Computed values

crystal; system; functional; remark; electronic energy change of the reaction, ΔE [eV]; Gibbs reaction energy at 200 °C, all gases at 1 bar each [eV]; Gibbs reaction energy at 300 °C, all gases at 1 bar each [eV]; Gibbs reaction energy at 400 °C, all gases at 1 bar each [eV]
reaction of WF6 gas with 6 Zn(C2H5)2 gas to form solid tungsten, 6 Zn(C2H5)F(g), 6 C2H4(g) and 3 H2(g); -; r2SCAN+rVV10//rev-vdW-DF2; this method missed its lab check, putting depositions too far uphill; 5.90; -0.32; -1.43; -2.54
the reaction Cu(acac)2(g) + HCHO(g) → Cu(s) + 2 CH3CCH(g) + 2 CH2CO(g) + CO(g) + 2 H2O(g); acac: acetylacetonate; optB88-vdW//rev-vdW-DF2; this method missed its lab check, putting depositions too far uphill; 5.95; 1.56; 0.74; -0.08
reaction Co(CO)3(NO)(g) + Si2Cl6(g) + 4 H2(g) → CoSi2(s) + 3 CO(g) + 1/2 N2(g) + 6 HCl(g) + H2O(g); -; rev-vdW-DF2; this method missed its lab check, putting depositions too far uphill; 3.45; 0.29; -0.36; -1.00
reaction 21/2 ZrSi2(s) + ZrCp2Cl2(g) → 11 ZrSi(s) + 10 SiC(s) + 1/2 ZrCl4(g) + 5 H2(g); -; RPBE//rev-vdW-DF2; this method missed its lab check, putting depositions too far uphill; -2.03; -4.90; -5.27; -5.64
reaction RuCp2(g) + 25/3 O3(g) → Ru(s) + 10 CO2(g) + 5 H2O(g); -; RPBE//rev-vdW-DF2; this method missed its lab check, putting depositions too far uphill; -64.14; -67.52; -68.32; -69.11
Rh(s) growth from the gas-phase reactants Rh(CH2CHCH2)(CO)2 + 8 H2O with 5 CO2 and 21/2 H2 as gaseous by-products; -; rev-vdW-DF2; this method missed its lab check, putting depositions too far uphill; 2.24; -2.56; -3.19; -3.84
reaction 134/5 CuAl(s) + [Cu(iPr-amd)]2(g) → 16/5 Cu9Al4(s) + 5/2 Al4C3(s) + 4 AlN(s) + 17/2 CH4(g); iPr-amd: N,N'-diisopropylacetamidinate; optB88-vdW//rev-vdW-DF2; this method missed its lab check, putting depositions too far uphill; -18.21; -23.44; -24.31; -25.19
reaction MoCl5(g) + 5/2 CH3OH(g) → Mo(s) + 5/2 HCHO(g) + 5 HCl(g), per Mo atom deposited; -; r2SCAN+rVV10//rev-vdW-DF2; this method missed its lab check, putting depositions too far uphill; 4.10; 0.95; 0.43; -0.08
the reaction Ti(N(CH3)2)2Cl2(g) + 2 Al(CH3)3(g) + 3/2 H2(g) → TiAl(s) + Al(CH3)Cl2(g) + 2 CH3NCH2(g) + 5 CH4(g); -; optB88-vdW//rev-vdW-DF2; this method missed its lab check, putting depositions too far uphill; 0.10; -1.63; -2.00; -2.36
reaction NiCp(NO)(g) + 5 HCOOH(g) → Ni(s) + 10 CO(g) + 15/2 H2(g) + NO(g); -; rev-vdW-DF2; this method missed its lab check, putting depositions too far uphill; 12.70; 2.33; 0.59; -1.16
the reaction Ni(iPr-amd)2(g) + SiH4(g) → NiSi(s) + 2 CH3CH(CH3)NCHCH3(g) + 4/3 CH3CCH(g) + 2 HCN(g) + 13/3 H2(g); iPr-amd: N,N'-diisopropylacetamidinate; r2SCAN+rVV10//rev-vdW-DF2; this method missed its lab check, putting depositions too far uphill; 6.51; -0.07; -1.22; -2.39
reaction 82/5 CuAl(s) + Cu(dmap)2(g) → 29/15 Cu9Al4(s) + 2/3 Al2O3(s) + 4/3 Al4C3(s) + 2 AlN(s) + 6 CH4(g); dmap: 1-dimethylamino-2-propoxide; RPBE//rev-vdW-DF2; this method missed its lab check, putting depositions too far uphill; -14.76; -18.30; -18.89; -19.49